Calculated properties

CuI6Zr (C2, monoclinic), neutral zirconium vacancy, supercell size: 32 atoms; HSE06+D3(BJ) (remark: doubtful); calculated max. energy gap near E_F 0.657 eV